Computed values

an isolated Cu adatom on the clean, Ti-terminated TiN(111) surface was studied in RPBE (remark: the same calculation in r2SCAN+rVV10 missed its lab check on metal adatoms; the program warned about an electronic state; the slab's magnetism may be an artefact), where its energy of adsorption from the free atom (negative for stable adsorption) equals -3.096 eV. Within HSE06 at r2SCAN's lattice, the C_i–C_Si pair in diamond cubic silicon (charge 0, D2d symmetry, local vibrational mode: the 2nd highest of 3, 2-fold degenerate) (remark: the ground state's spin is unsure) is found to have a harmonic vibrational frequency (64-site supercell, single k-point) of 759 cm^-1. The reaction Ge (adatom) + Si (top layer) → Ge (top layer) + Si (adatom) (incorporation of an adatom) on clean Si(001)-2×1 at an in-plane strain of −3.0% (cell cross-section 2.22 nm² parallel to the surface) was studied in rev-vdW-DF2//r2SCAN+rVV10 (remark: not checked against measurements), where its energy of incorporation, negative when favorable equals 0.08 eV. Within HSE06 hybrid DFT, polar orthorhombic (Pca21) ZrO2 with Nb on 12.5% of the cation sites and compensating vacancies on 3.12% of the cation sites (stress-free, one quasi-random Zr27Nb4O64 cell) (remark: not checked against measurements) is found to have an isotropic aggregate bulk modulus, (KV + KR)/2 of 146 GPa and a Hill-averaged shear modulus of 92 GPa. The etch step SOCl2(g) → Cl (on 1 Mg) + SOCl (on 2 Mg and 1 O) (SOCl2 breaking its S-Cl bond) on unpassivated MgO(100) surface (computational cell spanning 1.41 nm² in the surface plane) was studied in transition-state theory on rev-vdW-DF2//r2SCAN+rVV10 (remark: not checked against measurements; a lower path may exist), where its log10 of the reaction rate per free site in s⁻¹ from the gas phase at 1 Torr and 25 °C equals -1.2, its log10 of the reaction rate per free site in s⁻¹ from the gas phase at 1 Torr and 250 °C equals -0.5, its log10 of the reaction rate per free site in s⁻¹ from the gas phase at 1 Torr and 600 °C equals 0.0, its log₁₀[k(25 °C)/s⁻¹] for reaction from the adsorbed complex equals 0.4, its log₁₀[k(250 °C)/s⁻¹] for reaction from the adsorbed complex equals 5.5 and its log₁₀[k(600 °C)/s⁻¹] for reaction from the adsorbed complex equals 8.2. Within B2GP-PLYP-D3(BJ)//ωB97X-D3(BJ), electron-impact ion-pair formation from gas-phase CuCl(PH3) giving Cu(PH3)⁺ and Cl⁻ (remark: not checked against measurements) is found to have a thermochemical onset at 0 K of 7.30 eV. A V_Hf center in hafnon (hafnium orthosilicate) (charge +2, spin 1, about C2 symmetry, nucleus: Si with 4 O at 1.57 to 1.72 Å, 3.37 Å from the atom with the most spin, mean of 2 alike) was studied in HSE06 hybrid DFT (remark: the state is in doubt; the isotropic part lacks core polarization), where its ²⁹Si a_iso equals 0.35 MHz and its axial spin-dipolar term b of the ²⁹Si A-tensor (A∥ = a_iso + 2b) equals -0.21 MHz. Within scalar-relativistic r2SCAN, an isolated system of one neutral fluorine atom and one neutral lanthanum atom (head-on impact, CM-frame energies, lowest electronic state obtained) (remark: not checked against measurements) is found to have a classical turning point at 1000 eV of 0.4912 Å. the P21/c monoclinic phase of ZrO2 with Sc dopants on 9.38% of cation sites and V co-dopants on 9.38% (zero external stress, random alloy modelled by one Zr26Sc3V3O64 SQS) was studied in r2SCAN+rVV10, where its crystal density equals 5.510 g/cm³ and its effective polar vibrational mode frequency equals 330 cm^-1. Within r2SCAN meta-GGA, fluorine trapped by the aluminum vacancy in TiAlN2 (space group I41/amd) (F next to 1 Al and 2 Ti and 4 N, one Ti atom moved from its own site to a site of Al) (remark: rough, from a coarse k-mesh) is found to have a relaxation volume of 7.3 Å3. gaseous MoOCl⁻ (triplet, anion of: chlorooxomolybdenum) was studied in B2GP-PLYP-D3(BJ)//ωB97X-D3(BJ) (remark: a ground state's spin is unsure), where its E_elec(S = 2) − E_elec(S = 1) equals 0.20 eV. The reaction In* + F* + Hacac(g) → In(acac)* + HF(g) at a top In atom (originally bonded to 6 F) on InF3(01-12) (1.17 nm² cell) was studied in HSE06-D3(BJ)//r2SCAN+rVV10 (remark: not checked against measurements), where its ΔE_uptake of the ligand equals -0.41 eV.